Computed values

C on O's site with added H near the interface of amorphous Al2O3 on bixbyite In2O3(001), 6.2 Å into the bixbyite In2O3 from interface 1; TASK (remark: one site in one model; a metastable level in HSE06; the passivant doesn't stay bonded at the defect; includes a wider rearrangement of the stack; an unsure charge correction; its depth differs with its charge; the same calculation in HSE06 missed its lab check); (+5/+4) charge-transition level measured from the valence-band top of bixbyite In2O3 2.31 eV